HgCu₂SiSe₂S₂ in #42, vanadium substituting for Cu by r²SCAN with HSE06 band edges (remark: further charges may be stable) => transition level above valence band (+2/+1) 0.61 eV, transition level below conduction band (+2/+1) 0.71 eV
diamond cubic Si in Fd-3m, In on Si's site next to Zn on Si's site by r2SCAN => transition level above valence band (0/-1) 0.17 eV
ZnAs2 in P43212, Ge on As's site, site 8b at 0.17 0.69 0.45 by r²SCAN with HSE06 band edges (remark: further charges may be stable) => transition level above valence band (0/-1) 0.49 eV, transition level below conduction band (0/-1) 1.24 eV
WSnCu₆Se₈ in #216, F substituting for Se, Wyck. 16e, frac. coords [0.38, 0.38, 0.38] by r²SCAN with HSE06 band edges => transition level above valence band (+1/0) 1.03 eV, transition level below conduction band (+1/0) 0.02 eV